Within HSE06-D3(BJ)//r2SCAN+rVV10, the reaction O-H* + MoO2Cl2 → O-MoO2Cl* + HCl (first ligand exchange) on amorphous InGaZnO4 surface with an OH density of 6.9 nm⁻² (A = 1.16 nm² per surface cell) (remark: not checked against measurements; one patch of a glass that a learned potential made) is found to have a binding energy before reaction (negative if bound) of -1.88 eV, an energy change on going from the separated reactants to the separated products of -1.10 eV, an E(adsorbed products) − E(separated reactants), before desorption of -1.44 eV and a desorption energy E_des (gaseous product) of 0.34 eV.
Within transition-state theory on r2SCAN+rVV10, methanethiol adsorbed on amorphous SiO2 surface with an OH density of 4.1 nm⁻² (A = 1.45 nm² per cell) (remark: not checked against measurements; one patch of a glass that a learned potential made; the slab has a lower form) is found to have an Arrhenius Ea for molecular desorption at 250 °C of 0.56 eV, a log10(A_des / s⁻¹) for molecular desorption at 250 °C of 15.5, a base-10 logarithm of the rate constant for desorption of the intact molecule in s⁻¹ at 150 °C of 8.9, a base-10 logarithm of the rate constant for desorption of the intact molecule in s⁻¹ at 250 °C of 10.2, a base-10 logarithm of the rate constant for desorption of the intact molecule in s⁻¹ at 350 °C of 11.0 and a base-10 logarithm of the rate constant for desorption of the intact molecule in s⁻¹ at 450 °C of 11.6.